Simulation summary

| Compound | Case | Functional | Remark | Result |
|---|---|---|---|---|
| c-[CH(SiCl)CHCHCHCH] adsorbed on MnP-structured RhSi(011) with Si termination (axis order b < a < c) | - | RPBE//rev-vdW-DF2 | the same calculation in rev-vdW-DF2 missed its lab check | formation energy relative to HCl(g), SiH4(g), CH4(g) and H2(g) 5.29 eV |
| an O vacancy near the interface of amorphous Al2O3 on amorphous InGa3Zn2O8 | 1.1 Å into the amorphous InGa3Zn2O8 from interface 1, at a site bonded to 2 Ga + 1 In, Fermi level at the VBM of amorphous InGa3Zn2O8, against O2 molecules | r²SCAN | one site in one model; a lower structure may be missing; not checked against measurements | formation energy of the defect with charge q = +2 -0.75 eV |
| atomic P adsorbate/Rh(111) system | - | r²SCAN+rVV10//rev-vdW-DF2 | the same calculation in rev-vdW-DF2 missed its lab check; the slab's lower magnetic state isn't used | formation energy with PH3(g) and H2(g) as reference states -2.42 eV |
| NiO(CH2CHCH2)(ads) on Ni(111) | - | rev-vdW-DF2 | this method missed its lab check | formation energy referenced to solid Ni and gas-phase CH4, H2O and H2 2.80 eV |
| substitutional chlorine impurity (Cl_O) in an amorphous oxide of Ga and Zn in the atomic ratio 1:5 | mean over 3 sites with 4 Zn around the defect's anion, Fermi level at the conduction band minimum, against ½Cl2 and ½O2 | HSE06 | a learned potential made the glass; not checked against measurements; some of its traps are shallow in r2SCAN, and may ionise in a larger cell | formation energy at charge -1 2.64 eV |
| one F atom replacing one O atom in amorphous In-Ga-Zn oxide (In:Ga:Zn atomic ratio 5:1:6) | on O site, pre-defect bond distances to Ga/In/In = 1.82/2.15/2.16 Å, E_C − E_F = 0, w.r.t. ½F2 and ½O2 | r²SCAN | a learned potential made the glass; not checked against measurements; one site in one model; may include the glass's own relaxation | formation energy at charge +1 -1.23 eV |
| atomic oxygen adsorbed on ruthenium (0001) with oxygen preadsorbed at 3.9 atoms/nm² | A = 1.02 nm² | RPBE//rev-vdW-DF2 | the same calculation in rev-vdW-DF2 missed its lab check on clean surfaces | formation energy with H2O(g) and H2(g) as reference states 0.36 eV; change in adsorption energy relative to the clean surface (positive = weaker binding) 0.54 eV |
| oxygen vacancy near the a-HfO2/a-In3GaZn2O8 interface | z = 4.3 Å into a-HfO2 (z = 0 at interface 2), bonding neighbors: 3 Hf, E_F = 0 at the a-In3GaZn2O8 VBM, O2 molecules as chemical potential reference | HISS | one site in one model; not checked against measurements | formation energy of the defect with charge q = 0 7.04 eV |
| F on O's site in amorphous In-Ga-Zn oxide (In:Ga:Zn = 3:2:1) | at an O site originally bonded to Ga at 2.00 Å, In at 2.15 Å, In at 2.17 Å, In at 2.23 Å, Fermi level at the conduction band minimum, against ½F2 and ½O2 | HSE06 (relaxed in HSE06) | a learned potential made the glass; not checked against measurements; one site in one model | formation energy at charge +1 -1.15 eV |
| substitutional nitrogen impurity (N_O) in an amorphous oxide of In and Zn in the atomic ratio 5:1 | oxygen position formerly bound to zinc (2.07 Å) and indium (2.16, 2.19, 2.33 Å), electron chemical potential at the CBM, atomic references ½N2 and ½O2 | HSE06 | a learned potential made the glass; not checked against measurements, and a related check on crystals missed; one site in one model; includes a lasting rearrangement of the glass | formation energy at charge +1 4.89 eV |
| one F atom replacing one O atom in amorphous In-Ga-Zn oxide (In:Ga:Zn atomic ratio 2:1:2) | for E_F at the conduction band minimum and ½F2 and ½O2 reservoirs, at the oxygen site formerly bound to gallium at 1.82 and 1.85 Å and zinc at 1.98 Å | HSE06 (relaxed in HSE06) | a learned potential made the glass; not checked against measurements; one site in one model | formation energy at charge +1 -0.81 eV |
| atomic H adsorbed on Ru/Si-terminated CsCl-type RuSi(110) precovered with 1.2 dmbd per nm² | 1.7 nm² cell, dmbd: 2,3-dimethylbutadiene | RPBE//rev-vdW-DF2 | the same calculation in rev-vdW-DF2 missed its lab check on clean surfaces | H2(g)-referenced formation energy -0.24 eV |
| COOH on Mo(110) with 8.9 preadsorbed Cl atoms per nm² | A = 1.12 nm² | rev-vdW-DF2 | this method missed its lab check on clean surfaces; the layer rearranges into a higher form than its reference, and a lower one may exist | formation energy (gas-phase references: H2O, CH4, H2) 2.06 eV; change in adsorption energy relative to the clean surface (positive = weaker binding) 1.51 eV |
| interstitial H near the SiO2/4H-SiC interfaces on both polar faces | 1.5 Å into the amorphous SiO2 from interface 2, the C face, (000-1), of 4H-SiC against SiO2, bonded to 2 O at charge +1, bonded to 1 O at charge -1, Fermi level at the VBM of 4H-SiC, against H2 molecules | r²SCAN | one site in one model; not checked against measurements | formation energy of the defect with charge q = +1 -0.55 eV |
| Co(CO)3 on the Si-terminated (111) surface of CoSi2 precovered with 2.7 O/nm² | A = 1.12 nm² | optB88-vdW//rev-vdW-DF2 | the same calculation in rev-vdW-DF2 missed its lab check on clean surfaces; the surface itself rearranges | formation energy referenced to solid Co and gas-phase CH4, H2O and H2 3.84 eV |
| substitutional chlorine impurity (Cl_O) in an amorphous oxide of In and Ga in the atomic ratio 1:2 | mean over sites, E_F = E_CBM, vs. ½Cl2 and ½O2 | DD-PBE0 | a learned potential made the glass; not checked against measurements | formation energy at charge +1 2.59 eV |